First-principles data

## amorphous HfO2 with 6.7 OH per 100 Å² of surface, reaction SiH3Cl → SiH3* + Cl*, at a gas pressure of 10 Pa, in a 1.19 nm² simulation cell
transition-state theory on ωB97M-V//r2SCAN+rVV10 results
remark: r2SCAN+rVV10 missed its lab check on sticking probabilities; a lower path may exist; an adduct forms first, over the path's highest saddle; one patch of a glass that a learned potential made; other bonds change too
log10 of the backward rate constant (s⁻¹) at 250 °C: 3.1

## W(110) (clean surface), reaction Mo(CO)6 → Mo(CO)5* + CO* at a full inhibitor layer of aniline (bound by aniline → C6H6N* + ½ H2; 2.7 per nm²), less one molecule per cell,, at a gas pressure of 10 Pa, in a 1.48 nm² simulation cell
transition-state theory on r2SCAN+rVV10 results
remark: not checked against measurements; an upper limit; with estimated vibrations
log10 of the reaction probability at 250 °C: 0.0

## bare TiN(100), reaction Ru(tmm)(CO)3 → Ru(tmm)(CO)2* + CO* (Ru(tmm)(CO)3 = tricarbonyl(trimethylenemethane)ruthenium) at a full inhibitor layer of isopropanol (bound by iPrOH → C3H7O* + ½ H2; 5.0 per nm²), 1.78 nm² cell
r2SCAN+rVV10 results
reacting Ru-C distance at the transition state: 3.08 Å
reacting C-Ti distance at the transition state: 4.20 Å

## amorphous SiO2 with 4.1 OH per 100 Å² of surface, reaction O-H* + SiH2I2 → O-SiH2I* + HI at a full inhibitor layer of (dimethylamino)trimethylsilane (bound by SiMe3(NMe2) + H* → SiC3H9* + C2H7N; 2.8 per nm²), less one molecule per cell,, at a gas pressure of 10 Pa, in a 1.45 nm² simulation cell
transition-state theory on optB88-vdW//r2SCAN+rVV10 results
remark: not checked against measurements; from a constrained structure, not a true saddle; one patch of a glass that a learned potential made; the slab has a lower form; with estimated vibrations
Ea(from adsorbed state, 400 °C) in the Arrhenius rate law: 0.90 eV
log10 of the first-order rate constant for reaction of the adsorbed species, in s⁻¹, at 400 °C: 5.3
log10 of the backward rate constant (s⁻¹) at 400 °C: 4.8
log10 of the reaction probability at 400 °C: -7.6

## bare Ru(0001), reaction [C2H3O2]* + HfCp2Me2 → Me* + [C2H3O2]Hf(C5H5)2Me* (HfCp2Me2 = bis(cyclopentadienyl)dimethylhafnium) at a full inhibitor layer of acetic acid (bound by AcOH → C2H3O2* + ½ H2; 7.6 per nm²), less one molecule per cell,, 1.57 nm² cell, gas at 10 Pa
transition-state theory on optB88-vdW//r2SCAN+rVV10 results
remark: not checked against measurements; an unconfirmed saddle; with estimated vibrations
Ea(from adsorbed state, 250 °C) in the Arrhenius rate law: 1.84 eV
log10 of the first-order rate constant for reaction of the adsorbed species, in s⁻¹, at 250 °C: -7.2
log10 of the reaction probability at 250 °C: -19.9

## Cu(110) (clean surface), reaction HfCl4 → HfCl3* + Cl* at a full inhibitor layer of aniline (bound by aniline → C6H6N* + ½ H2; 3.7 per nm²), at a gas pressure of 10 Pa, in a 1.08 nm² simulation cell
transition-state theory on r2SCAN+rVV10 results
remark: not checked against measurements; from a constrained structure, not a true saddle; the inhibitors move aside, over an unknown barrier; with estimated vibrations
Ea(from adsorbed state, 250 °C) in the Arrhenius rate law: 0.85 eV
log10(A / s⁻¹) for the reaction from the adsorbed state at 250 °C: 13.1
log10 of the first-order rate constant for reaction of the adsorbed species, in s⁻¹, at 250 °C: 4.9
log10 of the backward rate constant (s⁻¹) at 250 °C: 5.2
log10 of the forward rate per site in s⁻¹ at 250 °C, ignoring the reverse reaction: -2.3